DFT results

Crystal; Symmetry; Case; Functional; Calculated Eg [eV]
Cs2NaGaBr6; Fm-3m, No. 225; on the lattice of Cs2NaInBr6; DD-r2SCANH; 4.2